PET-MAD-S 1.6 (machine-learned potential) gives KTlH2Cl4 in I422 a lowest zone-center optical phonon frequency (negative if imaginary) of 38.64 cm-1.